{"compound": "TiRuNiAl", "space_group": "P4mm", "method": "SevenNet-l3i5 (machine-learned potential)", "ΔH_f [eV atom⁻¹]": -0.64}
{"compound": "α-MgCl2", "space_group": "R-3m", "method": "LDA", "remark": "doubtful: it includes the strain energy of another functional's geometry", "ΔH_f [eV atom⁻¹]": -2.09, "experiment": "formation enthalpy = -641.62 kJ/mol, or -2.2166 eV/atom (chloromagnesite, 298 K)"}
{"compound": "ScInGe2O7", "space_group": "C2", "method": "r²SCAN", "ΔH_f [eV atom⁻¹]": -2.30}
{"compound": "Hg2ZnTeS2", "space_group": "Imm2", "method": "PET-OMat-S+D3(BJ) (machine-learned potential)", "ΔH_f [eV atom⁻¹]": -0.32}
{"compound": "Be6TeSe5", "space_group": "Cm", "method": "PBE", "ΔH_f [eV atom⁻¹]": -0.71}
{"compound": "ThSe2S", "space_group": "Pm", "method": "r²SCAN+D3(BJ)", "ΔH_f [eV atom⁻¹]": -1.67}
{"compound": "Li2LuCl5", "space_group": "I4/m", "method": "PBE", "remark": "doubtful: it includes the strain energy of another functional's geometry", "ΔH_f [eV atom⁻¹]": -1.98}
{"compound": "ordered HfSe0.5S1.5", "system": "sheet", "method": "TPSS", "remark": "doubtful: it includes the strain energy of another functional's geometry", "ΔH_f [eV atom⁻¹]": -1.57}
{"compound": "Ni3AuIn2", "space_group": "I4mm", "method": "r²SCAN", "remark": "doubtful: it includes the strain energy of another functional's geometry", "ΔH_f [eV atom⁻¹]": -0.04}
{"compound": "ordered Cd0.2Zn0.8S", "space_group": "I-4m2", "method": "PET-OMAD-S (machine-learned potential)", "ΔH_f [eV atom⁻¹]": -0.78}
{"compound": "Zr3TiPd4Sn4", "space_group": "P-43m", "method": "MACE-MPA-0 (machine-learned potential)", "ΔH_f [eV atom⁻¹]": -0.71}
{"compound": "CaCu5-type SrCu5", "method": "PET-OMAD-S (machine-learned potential)", "ΔH_f [eV atom⁻¹]": -0.04}
{"compound": "TiCrTa2O8", "space_group": "Imm2", "method": "r²SCAN+rVV10", "ΔH_f [eV atom⁻¹]": -3.04}
{"compound": "ZrPtSi2", "space_group": "Pmn21", "method": "PBE", "ΔH_f [eV atom⁻¹]": -0.71}
{"compound": "MgZn2Si2GeP6", "space_group": "Cm", "method": "r²SCAN", "ΔH_f [eV atom⁻¹]": -0.24}
{"compound": "SrZrPd2Sb2", "space_group": "R3m", "method": "SCAN", "remark": "doubtful: it includes the strain energy of another functional's geometry", "ΔH_f [eV atom⁻¹]": -1.00}
{"compound": "In8N2SbPAs4", "space_group": "P1", "method": "PET-MAD-S 1.6 (machine-learned potential)", "ΔH_f [eV atom⁻¹]": -0.13}
{"compound": "IrCu2Al3", "space_group": "Cmmm", "method": "PBEsol", "ΔH_f [eV atom⁻¹]": -0.47}
{"compound": "K2AlInTe4", "space_group": "I-42m", "method": "LDA", "ΔH_f [eV atom⁻¹]": -0.74}
{"compound": "MnP-type PdGe", "method": "r²SCAN+rVV10", "remark": "doubtful: it includes the strain energy of another functional's geometry", "ΔH_f [eV atom⁻¹]": -0.44}
{"compound": "ordered Sn0.2Si0.8", "space_group": "C2", "method": "PBEsol", "ΔH_f [eV atom⁻¹]": 0.07}
{"compound": "FeCo5", "space_group": "P-6m2", "method": "PBEsol", "ΔH_f [eV atom⁻¹]": 0.03}
{"compound": "Ta3Se2S2", "space_group": "Cm", "method": "r²SCAN", "remark": "doubtful: it includes the strain energy of another functional's geometry", "ΔH_f [eV atom⁻¹]": -0.91}
{"compound": "B2O3", "space_group": "R-3c", "method": "rev-vdW-DF2", "ΔH_f [eV atom⁻¹]": -2.49, "experiment": "B2O3 (hexagonal, P3121): formation enthalpy = -1272.8 kJ/mol (298 K)"}
{"compound": "ordered Si0.5Sn0.5", "space_group": "Cm", "method": "r²SCAN", "ΔH_f [eV atom⁻¹]": 0.14}
{"compound": "beta-Sn3N4", "method": "RPBE", "remark": "doubtful: it includes the strain energy of another functional's geometry", "ΔH_f [eV atom⁻¹]": 0.48}
{"compound": "Cd2Hg2ZnTe5", "space_group": "R3m", "method": "MACE-MPA-0 (machine-learned potential)", "ΔH_f [eV atom⁻¹]": -0.36}
{"compound": "ordered Zr0.5Ti0.5Se2", "space_group": "P2/m", "method": "LDA", "remark": "doubtful: it includes the strain energy of another functional's geometry", "ΔH_f [eV atom⁻¹]": -1.23}
{"compound": "beta-SiC", "method": "PET-OMat-S+D3(BJ) (machine-learned potential)", "ΔH_f [eV atom⁻¹]": -0.32, "experiment": "formation enthalpy = -65.3 kJ/mol (β, cubic, 298 K)"}
{"compound": "ordered Cd0.4Zn0.6Te", "space_group": "I-4m2", "method": "LDA", "ΔH_f [eV atom⁻¹]": -0.25}
{"compound": "MnHgSeTe", "space_group": "P3m1", "method": "PBEsol", "remark": "not the ground state", "ΔH_f [eV atom⁻¹]": -0.07}
{"compound": "orthorhombic Ti3Sn", "method": "MACE-MPA-0 (machine-learned potential)", "ΔH_f [eV atom⁻¹]": -0.31}